Simulation summary

Task: estimate the r2SCAN meta-GGA result for InMgY3 [Cmcm].
Answer: d ln M/d ln V -0.07 and bulk modulus 51.3 GPa

Q: What does r2SCAN meta-GGA give for VIrSi [Pnma]?
A: The d ln M/d ln V is 1.35 and the bulk modulus is 206 GPa.

Q: What does r2SCAN meta-GGA give for Mn10Ge3Si3 [P-62m]?
A: The d ln M/d ln V is 0.81 and the bulk modulus is 127 GPa.

Task: estimate the r2SCAN meta-GGA result for Al3Mn4W [P4/mmm].
Answer: d ln M/d ln V 1.25 and bulk modulus 142 GPa

Q: What does r2SCAN meta-GGA give for Al2Rh4FeMn [P4/mmm]?
A: The d ln M/d ln V is 0.24 and the bulk modulus is 210 GPa.

Task: estimate the r2SCAN meta-GGA result for Cr4As3P [Pmm2].
Answer: d ln M/d ln V 0.79 and bulk modulus 105 GPa

Task: estimate the r2SCAN meta-GGA result for GdNiP [P63/mmc].
Answer: d ln M/d ln V 0.12 and bulk modulus 125 GPa

Q: What does r2SCAN meta-GGA give for Fe3Ni3Pt2 [Pmmm]?
A: The d ln M/d ln V is 0.47 and the bulk modulus is 209 GPa.

Q: What does r2SCAN meta-GGA give for Ni9V2As [P4/mmm]?
A: The d ln M/d ln V is 3.21 and the bulk modulus is 217 GPa.

Q: What does r2SCAN meta-GGA give for SnNi6Mg [P-6m2]?
A: The d ln M/d ln V is 1.97 and the bulk modulus is 160 GPa.

Q: What does r2SCAN meta-GGA give for Zr2MgSc8 [C2/m]?
A: The d ln M/d ln V is 1.70 and the bulk modulus is 56.9 GPa.

Task: estimate the r2SCAN meta-GGA result for Zr3NiS6 [R-3].
Answer: d ln M/d ln V 2.09 and bulk modulus 67.9 GPa

Task: estimate the r2SCAN meta-GGA result for Mn3Tb2Si5 [P4/mnc] (remark: 4f moments left out).
Answer: d ln M/d ln V 2.40 and bulk modulus 104 GPa

Task: estimate the r2SCAN meta-GGA result for NiTi2B2 [Cmmm].
Answer: d ln M/d ln V 8.86 and bulk modulus 212 GPa

Task: estimate the r2SCAN meta-GGA result for MgCo2Al [P4/mmm].
Answer: d ln M/d ln V 2.22 and bulk modulus 89.7 GPa

Q: What does r2SCAN meta-GGA give for RuCo3La2Si4 [P-4m2]?
A: The d ln M/d ln V is 1.84 and the bulk modulus is 112 GPa.

Q: What does r2SCAN meta-GGA give for Co2Hf2Sc [P4/mbm]?
A: The d ln M/d ln V is 2.40 and the bulk modulus is 119 GPa.

Q: What does r2SCAN meta-GGA give for CoNi3 [P4/nmm]?
A: The d ln M/d ln V is 0.57 and the bulk modulus is 218 GPa.

Q: What does r2SCAN meta-GGA give for Fe2Ca2Ge2N [C2/m]?
A: The d ln M/d ln V is 0.72 and the bulk modulus is 79.4 GPa.

Task: estimate the r2SCAN meta-GGA result for Mn5V3Ti4 [Amm2].
Answer: d ln M/d ln V 2.57 and bulk modulus 109 GPa

Task: estimate the r2SCAN meta-GGA result for NiFe2Mo [P4/mmm].
Answer: d ln M/d ln V 2.35 and bulk modulus 194 GPa

Task: estimate the r2SCAN meta-GGA result for BiIn2Sr5 [I4/mcm].
Answer: d ln M/d ln V 0.05 and bulk modulus 24.4 GPa

Q: What does r2SCAN meta-GGA give for Ir12RhMn3 [P4/mmm]?
A: The d ln M/d ln V is 1.24 and the bulk modulus is 300 GPa.

Q: What does r2SCAN meta-GGA give for Ga2Eu [Imma]?
A: The d ln M/d ln V is -0.04 and the bulk modulus is 55.2 GPa.

Q: What does r2SCAN meta-GGA give for Sn2NiSc6 [P-62m]?
A: The d ln M/d ln V is 0.09 and the bulk modulus is 76.1 GPa.

Task: estimate the r2SCAN meta-GGA result for Ce2H2TeSe [P-3m1].
Answer: d ln M/d ln V 0.10 and bulk modulus 68.6 GPa

Task: estimate the r2SCAN meta-GGA result for Ir2NiMn [I-4m2].
Answer: d ln M/d ln V 0.95 and bulk modulus 253 GPa

Q: What does r²SCAN+rVV10 give for V4AgS8 [Pm]?
A: The d ln M/d ln V is 1.69 and the bulk modulus is 48.8 GPa.

Task: estimate the r2SCAN meta-GGA result for CuCo6Y12 [Im-3].
Answer: d ln M/d ln V 3.20 and bulk modulus 50.0 GPa

Q: What does r2SCAN meta-GGA give for Ti3NbFe [C2/m]?
A: The d ln M/d ln V is 6.82 and the bulk modulus is 126 GPa.

Task: estimate the r²SCAN+U result for Ni3O8 [R-3].
Answer: d ln M/d ln V 0.82 and bulk modulus 124 GPa

Task: estimate the r2SCAN meta-GGA result for Ti9NbAl2 [P4/mmm].
Answer: d ln M/d ln V 14.9 and bulk modulus 112 GPa